formula; case; functional; remark; result
Cl-covered diamond(100) at 15.8 Cl atoms/nm², starting from the clean (2×1) symmetric-dimer surface; reaction HCl(g) → Cl(surface) + 1/2 H2(g), 1.01 nm² supercell; RPBE//r2SCAN+rVV10; "r2SCAN+rVV10 missed its lab check on metals; a rebuilt layer, which a real surface needn't reach; r2SCAN+rVV10's magnetism here may be an artefact"; mean energy of reaction for building up this coverage from zero 0.28 eV
gaseous SnCp(OH); name: (cyclopentadienyl)(hydroxo)tin; binary-encounter-Bethe (BEB) theory on Hartree-Fock orbitals with an ωB97M-V threshold; this method missed its lab check; maximum total electron-impact ionization cross section 16.8 Å²
α-cristobalite SiO2(101) with 2.4 OSiMe3 and 2.4 OH per nm²; one impact of a neutral 50 eV Ar atom, incident along the normal, on a line that passes 1.79 Å from H 0.4 Å above the top and 1.19 Å from H 0.1 Å below the top, slab at 0 K, depths below the host's highest atom, negative above it; r2SCAN molecular dynamics; "the slab is thin for this impact; one trajectory, not a mean"; "instantaneous depth of the bombarding particle 0.8 fs into the trajectory -3.04 Å; instantaneous depth of the bombarding particle 5 fs into the trajectory -2.39 Å; instantaneous depth of the bombarding particle 9.2 fs into the trajectory -1.74 Å; instantaneous depth of the bombarding particle 13.4 fs into the trajectory -1.10 Å; instantaneous depth of the bombarding particle 17.7 fs into the trajectory -0.46 Å; instantaneous depth of the bombarding particle 22 fs into the trajectory 0.18 Å"
amorphous In-Ga-Zn oxide (In:Ga:Zn = 1:4:1); "Ga atom (bonded to 4 O; 3.60 Å from the defect) at an O vacancy holding one H (charge -1; as H on metal; the missing O was bonded to 2 Ga and 1 Zn; nearest metals Ga at 1.3 Å, Ga at 1.7 Å, Zn at 2.1 Å, Ga at 3.0 Å and Ga at 3.5 Å)"; HSE06 on r2SCAN geometries; "such values missed their lab check; a learned potential made the glass; metals trap two of the electrons, and in HSE06 such forms are almost never as stable as charge +1"; nuclear quadrupole coupling constant C_Q of ⁷¹Ga 20.8 MHz
dissociation of MoN(PF3)2* into MoN(PF3)* and PF3* on Mo/N-terminated β-Mo2N(001); -; rev-vdW-DF2; "the barrier may be too low, as DFT didn't follow the whole path; an earlier saddle may be higher"; "molybdenum-fluorine distance in the activated complex (bond being broken) 2.69 Å; imaginary frequency of the transition state (magnitude, rigid slab) 39 cm⁻¹; net Bader charge of the adsorbate at the transition state -1.10 e; zero-point energy correction to the forward activation energy 0.01 eV"
amorphous In-Ga-Zn-O (In:Ga:Zn = 2:3:1); O atom (bonded to 1 In, 2 Ga and 1 Zn at 1.88 to 2.27 Å), no defects, quench #8; LAK on r2SCAN geometries; "such values missed their lab check; a learned potential made the glass"; ¹⁷O quadrupole coupling constant (C_Q) 3.93 MHz
regular C-C bond with an added N atom near the SiO2/polar-face 4H-SiC interface (model 4); 4H-SiC(0001) Si-face/SiO2, interface no. 1, 1.1 Å on the semiconductor side; r²SCAN; "one site in one model; the passivant doesn't stay bonded at the defect; the defect moves or rebonds away from this site; includes a wider rearrangement of the stack; not checked against measurements"; "dissociation energy for release of a free N atom, defect charge q = 0 in both initial and final states 3.75 eV; E_bind relative to an isolated N atom (Fermi energy at the 4H-SiC VBM, positive for exothermic binding) 4.87 eV; binding energy with respect to free atomic nitrogen for a mid-gap Fermi level in 4H-SiC (positive means favourable) 3.75 eV"
hydrogenated amorphous silicon-carbon alloy (a-SiC:H) with 42 at.% H (model composition Si40C44H60); reaction Si-CH3 + CH3OH → Si-OCH3 + CH4 of one molecule with one Si-CH3 bond, at one 1.89 Å bond picked for a low product, with the attacked Si bonded to 4 C, and the leaving C to 3 H and 1 Si at angles of 104°, 109° and 122° to the bond, at the transition state; r2SCAN+rVV10; the glass is a bond-switching model; "attacked-Si Bader charge 2.74 e; Bader charge on the leaving C atom -0.52 e; Bader effective charge of the O atom originating from the molecule -1.25 e; Bader charge of the transferred hydrogen 0.46 e"
thermally activated iridium ALD on (100)-oriented Ir with (η5-C5H5)Ir(CO)2, O3 and H2 dosed in that order; doses: 10 Pa for 2 s then 100 Pa for 10 s then 100 Pa for 10 s, with 5 s purges; a mean-field microkinetic model on rev-vdW-DF2 (worse than guessing on published processes); "this model missed its lab check; the precursor already loosens a ligand as it lands; the model has no sink for the precursor's carbon, so any that stays limits growth; self-limited growth"; "net Ir growth per cycle at 100 °C 2.1 atoms/nm²; net Ir growth per cycle at 200 °C 3.7 atoms/nm²; net Ir growth per cycle at 300 °C 3.4 atoms/nm²"
Si(111), with one Cl on each top Si atom; recoil ejection of Si from the surface, kick along the outward normal to the Si atom, which has 4 Si-Si bonds to the surface and lies 2.83 Å below the highest atom, 1.15 nm² cell at 0 K; r²SCAN; -; mean Si-Si anchoring bond length, pre-kick 2.35 Å
bixbyite lanthanum oxide; Cu interstitial; r²SCAN; -; "copper Bader net charge at a total defect charge of +3 1.16 e; copper Bader net charge at a total defect charge of +2 0.91 e; copper Bader net charge at a total defect charge of +1 0.56 e; copper Bader net charge at a total defect charge of -1 -0.38 e"
bond-cleaving attack of HF, accompanied by H3PO4, on the Si–N bond of the Si3N4 cluster model Si(NH2)2(OH)-N(SiH3)2 in water; associative mechanism, 3 additional explicit waters, preformed etchant complex at 1 mol/L; LC-ωPBE-D3(BJ)/SMD//B3LYP-D4; "this method missed its lab check; probably overstates the barrier, as another protonated group would leave first; ωB97M-V's Si-N barriers are far below those from measured etch rates"; "Gibbs free energy barrier at 25 °C (largest rise from the reactants or any preceding minimum) 49.6 kJ/mol; log10 of the Eyring rate constant per bond (s⁻¹) at 25 °C and 1 M preassociated etchant 4.1"